Within TASK, tungsten substituting for gallium near the interface of amorphous Al2O3 on amorphous InGaZnO4 (0.6 Å into the amorphous InGaZnO4 from interface 2, at a site bonded to 5 O) (remark: one site in one model; one charge is only metastable; the glass itself may hold the carrier; not converged with the cell's size; an unsure charge correction) is found to have a (+2/0) charge transition level above the VBM of amorphous InGaZnO4 of 2.69 eV. defect complex of an oxygen vacancy and an added sulfur atom near the a-SiO2/a-InGaZnO4 heterointerface (1.3 Å into the amorphous InGaZnO4 from interface 1) was studied in TASK (remark: one site in one model; a metastable level in HSE06; the passivant doesn't stay bonded at the defect; includes a wider rearrangement of the stack; an unsure charge correction; the same calculation in HSE06 missed its lab check), where its (+5/+4) charge transition level above the VBM of amorphous InGaZnO4 equals 1.10 eV.